Calculated properties

[r2SCAN with semicore states] amorphous In-Zn oxide (In:Zn = 1:2), O atom (bonded to 1 In and 3 Zn at 1.97 to 2.07 Å), defect-free, quenched sample 2 (remark: such values missed their lab check; a learned potential made the glass): quadrupole coupling C_Q of ¹⁷O = -1.20 MHz
[r2SCAN+rVV10//rev-vdW-DF2] splitting of surface-bound SiH2 into surface-bound SiH and one hydrogen adatom on the molybdenum/silicon-terminated (110) face of tetragonal MoSi2 (remark: not checked against measurements): reaction energy (each species adsorbed separately) = 0.13 eV
[ωB97M-V//ωB97X-D3(BJ)] the gas-phase ion-pair formation e⁻ + Mo(O)EtCl → MoOCl⁻ + C2H5⁺ + e⁻ (remark: not checked against measurements; a ground state's spin is unsure): thermochemical threshold energy at 0 K = 9.13 eV
[r2SCAN + transition-state theory with r2SCAN vibrations] Al3Ta (I4/mmm), 0.2 at.% excess Al, D022 structure (remark: this method missed its lab check on diffusion in compounds; a lower path may exist): Arrhenius activation energy at 300 °C of the net-transport (not tracer) diffusivity of whole formula units (in the basal plane) = 4.53 eV, log10 of the net-transport (not tracer) diffusivity of whole formula units in cm²/s at 100 °C (in the basal plane) = -61.9, log10 of the net-transport (not tracer) diffusivity of whole formula units in cm²/s at 300 °C (in the basal plane) = -40.5, log10 of the net-transport (not tracer) diffusivity of whole formula units in cm²/s at 400 °C (in the basal plane) = -34.6, prefactor of the net-transport (not tracer) diffusivity of whole formula units (in the basal plane) = 0.2 cm²/s, activation volume of the net-transport (not tracer) diffusivity of whole formula units (in the basal plane) = 0.82 atomic volumes
[DFT-PBEsol] W (Im-3m, cubic), N hopping between interstitial positions, path: the lowest for long-range travel: migration barrier = 0.79 eV
[PBE0-D3(BJ)//ωB97X-D3(BJ)] gas-phase dissociative electron attachment e⁻ + BMe2(NH2) → BMe(NH2)⁻ + CH3 (remark: not checked against measurements): thermochemical threshold energy at 0 K = 4.44 eV
[transition-state theory on rev-vdW-DF2//r2SCAN+rVV10] SiOCH, modeled as methylated amorphous SiO2 with 2.8 Si-CH3 and 1.4 OH per nm², reaction O-H* + MoCl5 → O-MoCl4* + HCl, A = 1.45 nm², P = 10 Pa (remark: this method missed its lab check on sticking probabilities; one patch of a glass that a learned potential made; the slab may have a lower form): Arrhenius activation energy of the reaction from the adsorbed state (250 °C) = 0.45 eV, log10 of the rate constant of the reaction from the adsorbed state in s⁻¹ (250 °C) = 8.1, log10 of the reverse rate constant in s⁻¹ (250 °C) = 6.9, log10 of the reaction probability per collision (250 °C) = -4.2
[transition-state theory on r2SCAN+rVV10] amorphous Si3N4 surface with 4.3 NH2 nm⁻² and 4.3 NH nm⁻², reaction Ru(tmm)(CO)3 → Ru(tmm)(CO)2* + CO (Ru(tmm)(CO)3 = tricarbonyl(trimethylenemethane)ruthenium) at a full inhibitor layer of trichloro(propyl)silane (bound by Si(nPr)Cl3 + H* → SiC3H7Cl2* + HCl; 2.6 per nm²), A = 1.16 nm², P = 10 Pa (remark: not checked against measurements; a higher saddle may lie on the way; from a constrained structure, not a true saddle; its edge-sharing tetrahedra may be unusually reactive; one patch of a glass that a learned potential made; the slab has a lower form; with estimated vibrations): log10 of the net rate per site in s⁻¹, ignoring competing reactions (150 °C) = -23.8, log10 of the net rate per site in s⁻¹, ignoring competing reactions (250 °C) = -19.3, log10 of the net rate per site in s⁻¹, ignoring competing reactions (350 °C) = -16.2
[HSE06 on r2SCAN geometries] amorphous In-Ga-Zn-O (In:Ga:Zn = 2:1:2), Zn atom (neighbours O at 1.93, 1.94 and 2.12 Å; nearest metal In at 2.98 Å; 1.89 Å from the defect) at an O vacancy (charge +1; the missing O was bonded to 2 In, 1 Ga and 1 Zn; nearest metals Ga at 1.8 Å, Zn at 1.9 Å, In at 2.7 Å, In at 2.8 Å and Zn at 3.3 Å) (remark: a learned potential made the glass; this form is never the stable one in HSE06): net s spin on the atom (in its PAW sphere) = 0.050 electrons, net p spin on the atom (in its PAW sphere) = 0.045 electrons, net d spin on the atom (in its PAW sphere) = 0.003 electrons
[PBEsol on r2SCAN geometries] TaSi2 (P6_222, hexagonal), Ru dissolved, Δμ_i ≤ 0 and vacancy E_f ≥ 0 as the only bounds on the rich limits, no limits from other compounds (remark: the same calculation in r2SCAN missed its lab check; this route is in doubt): equilibrium activation energy of diffusion by Ta vacancies, from its most stable site (Ta-rich) = 8.83 eV, equilibrium activation energy of diffusion by Ta vacancies, from its most stable site (Si-rich) = 7.08 eV
[transition-state theory on optB88-vdW//r2SCAN+rVV10] clean Mo(110) surface, reaction MoOCl4 → MoCl4* + O* at a full inhibitor layer of butylphosphonic acid (bound by BuPO3H2 → PC4H10O3* + ½ H2; 5.9 per nm²), A = 1.54 nm², P = 10 Pa (remark: not checked against measurements; each molecule is taken to wait as the bound ion; from a constrained structure, not a true saddle; its electronic state is in doubt; other bonds change too; the adsorbed precursor is ionized, so this holds only at about one per cell; the final products' energy is unknown; the inhibitors move aside, over an unknown barrier; the top may be a constrained point on the way into the layer; with estimated vibrations): log10 of the net rate per site in s⁻¹, ignoring competing reactions (250 °C) = -73.8, log10 of the net rate per site in s⁻¹, ignoring competing reactions (400 °C) = -54.8, log10 of the net rate per site in s⁻¹, ignoring competing reactions (550 °C) = -44.6
[r2SCAN+rVV10] Ru(0001) with its terrace covered by 1.0 Cl per nm², etch step *Ru + *Cl → RuCl(g) (the Ru is an adatom, and takes Cl from the terrace), surface unit cell of 1.01 nm² (remark: a structure isn't fully relaxed): Bader charge of the reacting Cl atom at the transition state = -0.54 e
[r2SCAN+rVV10] a free-standing (001) film of 6 cation layers cut from tetragonal (P42/nmc) HfO2, indexed on a 3.6 × 3.6 × 5.2 Å cell, with 2 NH3 taken up on each face per 25 Å² cell (remark: not checked against measurements; it may have no barrier to the lower form; sensitive to the arrangement of H; only metastable): magnitude of the difference between its faces' vacuum levels = 0.01 eV, change in ionisation energy from the bare film (from the bulk band edge, mean of both faces) = -3.68 eV
[DFT-r2SCAN] O on N's site in a stack of amorphous SiO2 between TiN(001) electrodes with 1.7 more O per nm², in the electrode's outer plane at interface 1, at a site bonded to 5 Ti, 8.6×10¹³ per cm² (remark: one site in one model; not checked against measurements): formation energy at the electrode's Fermi level (against O2 molecules and N2 molecules) = -2.25 eV
[r2SCAN+rVV10] CH on Te's site in free-standing monolayer 2H-MoTe2: most stable charge with Fermi level in mid gap = -1 e
[RPBE//rev-vdW-DF2] AlH(N(CH3)3) on the (111) surface of platinum (remark: the same calculation in rev-vdW-DF2 missed its lab check; a pose with a barely broken bond is lower; some starts fell apart, so it may be short-lived): formation energy (against Al(s), CH4(g), NH3(g) and H2(g)) = 0.99 eV